DFT results

Task: estimate the r²SCAN result for the (010) facet of aluminum niobium oxide (AlNbO4) (space group C2/c, monoclinic) (t_film = 10.1 Å).
Answer: computed minimum direct band gap 3.372 eV